Mg₃HgSe₄ in P4̄3m, cubic
functional: DFT-PBEsol
maximum zone-centre vibrational frequency of the computational cell: 294.1 cm-1
isotropic Poisson ratio (VRH): 0.363
isotropic aggregate V_P: 3.861 km/s
transverse acoustic velocity v_T in polycrystalline form: 1.793 km/s
Debye characteristic temperature from elastic data: 200.8 K

Li₈SO₃ in Pm3̄m, cubic
functional: DFT-PBEsol
maximum zone-centre vibrational frequency of the computational cell: 736.2 cm-1

Rb₂WClI₄Br in I4mm, tetragonal
functional: PET-MAD-S 1.6 (machine-learned potential)
maximum zone-centre vibrational frequency of the computational cell: 313.9 cm-1

La₄RuCu₂Au in Pmm2, orthorhombic
functional: PET-OMAD-S (machine-learned potential)
maximum zone-centre vibrational frequency of the computational cell: 165.5 cm-1
mixing energy relative to La₄RuCu₃ and La₄RuAu₃ in the Pmm2 structure: 17.09 meV atom⁻¹